When O at the F position (O<sub>F</sub>) (site 1 of 3) in Cs<sub>3</sub>YF<sub>6</sub> in P-1 (1 in every 18 substituted) is calculated with DFT (r2SCAN) (remark: doubtful: it includes the strain energy of another functional's geometry), the substitution energy E<sub>sub</sub> is 4.06 eV.